Computed values

According to HISS, In substituting for P near the interface between Al2O3 and In-terminated InP(001) (1.1 Å into the InP from interface 2, the lower cation-terminated (001) face of InP against Al2O3, at a site bonded to 4 In, Fermi level at the VBM of InP, against tetragonal In and black P) (remark: one site in one model; a hybrid's energy for a metal is a doubtful reference; not checked against measurements) has an E^f (q = -1) of 3.18 eV.
According to r2SCAN+rVV10//rev-vdW-DF2, H* on Al/Ni-terminated NiAl(110) with 3.2 CH2CHCH2* per nm² (simulation cell of 0.94 nm² in the surface plane) (remark: the same calculation in rev-vdW-DF2 missed its lab check on clean surfaces; the layer rearranges into a lower form than its reference) has a formation energy with H2(g) as the reference state of -0.52 eV and an E_ads − E_ads(clean surface), positive if weaker of -0.07 eV.
At the HISS level, a Ga vacancy near the interface of Al2O3 on Ga-terminated GaAs(001) (3.2 Å into the GaAs from interface 1, the upper cation-terminated (001) face of GaAs against Al2O3, at a site bonded to 4 As, Fermi level at the VBM of GaAs, against α-Ga) (remark: one site in one model; includes a wider rearrangement of the stack; the defect moves or rebonds away from this site; not converged with the cell's size; a hybrid's energy for a metal is a doubtful reference; not checked against measurements) shows an E^f (q = +3) of 0.58 eV, an E^f (q = +2) of 1.06 eV and an E^f (q = +1) of 1.42 eV.
At the HSE level, Zn on Hf's site near the interface of amorphous HfO2 on amorphous InGaZn4O7 (1.9 Å into the amorphous HfO2 from interface 2, at a site bonded to 8 O, Fermi level at the VBM of amorphous InGaZn4O7, against hcp Zn and hcp Hf) (remark: one site in one model; a charge may be bound only by the small cell; a hybrid's energy for a metal is a doubtful reference; not checked against measurements) shows an E^f (q = -1) of 11.13 eV.
At the rev-vdW-DF2 level, SiH3 adsorbed on Ru(10-15) precovered with 8.9 O per nm² (1.35 nm² cell) (remark: this method missed its lab check on clean surfaces; the layer rearranges into a higher form than its reference, and a lower one may exist; the search may have missed a lower arrangement of the layer) shows an E_f (vs. SiH4(g), H2(g)) of -1.87 eV.
According to HISS, O-site Cl in amorphous Ga-Zn mixed oxide ([Ga]:[Zn] = 5:1) (at an O site with original Ga–O bond lengths of 1.86, 1.86 and 1.95 Å, E_F at the CBM, referenced to ½Cl2 and ½O2) (remark: a learned potential made the glass; not checked against measurements; one site in one model; the ion has left its site, so it's more like an interstitial near a neutral vacancy) has a defect formation energy E^f[X^q] for q = -1 of 2.05 eV.
At the HISS level, H at an interstitial site near the interface between (001)-oriented silicon and its SiO2 overlayer in model 3 (1.3 Å into amorphous SiO2 from interface 1, bonded to 1 Si at charge +1 and to 1 Si at charge -1, E_F at the Si VBM, H2 molecule reference) (remark: one site in one model; its rebonding leaves an atom further out short of a bond; not checked against measurements) shows an E^f (q = -1) of 2.48 eV.
According to r²SCAN, Ge on Si's site near the interface of HfO2/SiO2 on Si(001) (1.2 Å into the amorphous SiO2 from interface 2, the first interface of SiO2 with HfO2, at a site bonded to 4 O, Fermi level at the VBM of Si, against Ge and Si) (remark: one site in one model; not checked against measurements) has an E^f (q = 0) of 3.74 eV.
At the RPBE//rev-vdW-DF2 level, CH3C(CH)NH2 on the θ-CuAl2(101) surface terminated by Al and Cu (remark: the same calculation in rev-vdW-DF2 missed its lab check) shows a formation energy relative to CH4(g), NH3(g) and H2(g) of 3.73 eV.
According to HSE, interstitial H near the SiO2/Si0.75Ge0.25(110) interface, with the Si0.75Ge0.25 strained to Si (1.3 Å into the amorphous SiO2 from interface 1, bonded to 1 O at charge +1, bonded to 1 Si at charge -1, Fermi level at the VBM of Si0.75Ge0.25, against H2 molecules) (remark: one site in one model; its rebonding leaves an atom further out short of a bond; not checked against measurements) has an E^f (q = 0) of 1.31 eV and an E^f (q = -1) of 1.57 eV.
At the RPBE//rev-vdW-DF2 level, CHOH adsorbed on Ir(211) precovered with 1.6 (Cp) per nm² (1.82 nm² cell) (remark: the same calculation in rev-vdW-DF2 missed its lab check on clean surfaces) shows a formation energy relative to CH4(g), H2O(g) and H2(g) of 1.13 eV.
At the rev-vdW-DF2 level, CHCCHCC adsorbed on Al/Co-terminated CoAl(110) precovered with 5.5 AlCl per nm² (0.91 nm² cell) (remark: this method missed its lab check on clean surfaces; an adsorbed state may be short-lived) shows an E_f (vs. CH4(g), H2(g)) of 7.44 eV and an E_ads − E_ads(clean surface), positive if weaker of 1.47 eV.